Calculated properties

NbNi2V (space group Imma) by WC (remark: doubtful: it includes the strain energy of another functional's geometry) → energy of mixing ΔE_mix (reference states: NbNi and VNi, both in space group P4/nmm) 35.65 meV atom⁻¹